Calculated properties

He bound to the Al vacancy in Al2Cu (space group I4/mcm) (He next to 9 Al and 4 Cu, including the vacancy's formation, He taken from He gas, removed Al referred to the pure element) was studied in PBEsol on rescaled r2SCAN geometries (remark: not checked against measurements), where its solution energy (without zero-point energy) equals 2.32 eV and its solution energy (with zero-point energy from r2SCAN) equals 2.39 eV.
Within r2SCAN+rVV10, one Kr atom in a-C:H network whose H atomic fraction is 36% (represented by C96H54) (min.-energy site, 1 cell, d(center–nearest atom) = 2.89 Å in pristine glass, min. contact d(Kr···H) = 2.90 Å) (remark: not checked against measurements; the glass is a bond-switching model) is found to have a solution energy (from the free gas, negative if bound) of -0.40 eV and a zero-point correction to the solution energy of 0.01 eV.
One CO2 molecule in organosilicate glass (SiCOH) with one methyl group to three Si (modelled as Si30C10O55H30) (at one cell's lowest site, centred 2.87 Å from the nearest atom of the undisturbed glass, closest contact O to H 2.83 Å) was studied in PBE0-D3(BJ) on r2SCAN+rVV10 geometries (remark: not checked against measurements; the glass is a bond-switching model), where its solution energy (from the free gas, negative if bound) equals -0.38 eV.
Within r²SCAN, the Ru_Zr defect in CZr (space group Fm-3m) (chemical potentials bounded by the elemental phases or spontaneous vacancy formation, competing compounds not considered) (remark: not checked against measurements) is found to have a solution energy (Zr-rich, Ru from bulk Ru) of 3.41 eV and a solution energy (C-rich, Ru from bulk Ru) of 2.26 eV.
One Cl2 molecule in low-density SiO2 glass (min.-energy site, 1 cell, d(center–nearest atom) = 3.13 Å in pristine glass, min. contact d(Cl···O) = 3.14 Å) was studied in r2SCAN+rVV10 (remark: not checked against measurements; the glass is a bond-switching model), where its solution energy (from the free gas, negative if bound) equals -0.54 eV and its zero-point correction to the solution energy equals 0.02 eV.
Within r2SCAN on r2SCAN+rVV10 geometries, one He atom in amorphous Ta2O5 (at one cell's lowest site, centred 2.62 Å from the nearest atom of the undisturbed glass, closest contact He to O 2.65 Å) (remark: not checked against measurements; a learned potential made the glass) is found to have a solution energy (from the free gas, negative if bound) of 0.04 eV.
The Li_Ni defect in NiSi (space group Pnma) (chemical potentials bounded by the elemental phases or spontaneous vacancy formation, competing compounds not considered) was studied in r²SCAN (remark: not checked against measurements), where its solution energy (Ni-rich, Li from bulk Li) equals 1.77 eV and its solution energy (Si-rich, Li from bulk Li) equals 0.82 eV.
Within optB86b-vdW on r2SCAN geometries, Li on Ti's site in Ti2N (space group P42/mnm) (remark: not checked against measurements) is found to have a solution energy (against bulk Li and bulk Ti) of 2.03 eV.
Within PBE0-D3(BJ) on r2SCAN+rVV10 geometries, one Kr atom in Si27C18O45H54 model of porous organosilicate glass (SiCOH) with two methyls for every three silicon atoms (min.-energy site, 1 cell, d(center–nearest atom) = 3.15 Å in pristine glass, min. contact d(Kr···H) = 3.21 Å) (remark: not checked against measurements; the glass is a bond-switching model) is found to have a solution energy (from the free gas, negative if bound) of -0.26 eV.
The Co_Al defect in AlNi (space group Pm-3m) was studied in PBEsol on r2SCAN geometries (remark: not checked against measurements), where its solution energy (against bulk Co and bulk Al) equals 1.78 eV.
Within PBEsol on rescaled r2SCAN geometries, B trapped at a vacancy of Ti in TiC (space group Fm-3m) (B next to 4 C, host C displaced off the lattice sites, including the vacancy's formation, B taken from B2H6 with release of H2, removed Ti referred to the pure element) (remark: not checked against measurements) is found to have a solution energy (without zero-point energy) of 4.98 eV and a solution energy (with zero-point energy from r2SCAN) of 4.66 eV.
The W_Si defect in Si2Ti (space group Fddd) (chemical potentials bounded by the elemental phases or spontaneous vacancy formation, competing compounds not considered) was studied in RPBE on r2SCAN geometries (remark: not checked against measurements), where its solution energy (Ti-rich, W from bulk W) equals 1.13 eV and its solution energy (Si-rich, W from bulk W) equals 1.91 eV.